Simulation summary

one N2 molecule on suspended graphene with a pore of one removed hexagon (six atoms), saddle-point configuration for penetration by r²SCAN+rVV10 (remark: a lower path may be missing; the gas bonds to the opening on its way, and may stay there; the molecule can also react with the sheet) → guest-induced pore widening (mean lateral shift of the nearest atoms away from the guest) 0.01 angstrom, maximal single-atom displacement in the host sheet 0.11 angstrom, deformation energy E_def of the sheet 0.02 eV, net spin moment 0.00 Bohr magnetons, largest absolute site moment pointing against the main moment, in its PAW sphere 0.59 Bohr magnetons, magnitude of the largest atomic moment in its PAW sphere 0.59 Bohr magnetons